Computed values

orthorhombic MgCa$_2$S$_3$ (Immm) | r2SCAN+SOC (remark: doubtful: it includes the strain energy of another functional's geometry) | ΔE$_f$ -2.18 eV/atom
hexagonal WAs$_2$ (P$\bar{6}$m2) | MACE-MPA-0 (machine-learned potential) | ΔE$_f$ -0.05 eV/atom
tetragonal ZrPd$_2$Zn$_3$ (P4mm) | rVV10 (remark: doubtful: it includes the strain energy of another functional's geometry) | ΔE$_f$ -0.39 eV/atom
α-NaS | LDA | ΔE$_f$ -1.01 eV/atom [observed: formation enthalpy = -94.9 kcal/mol for Na2S2 (298 K)]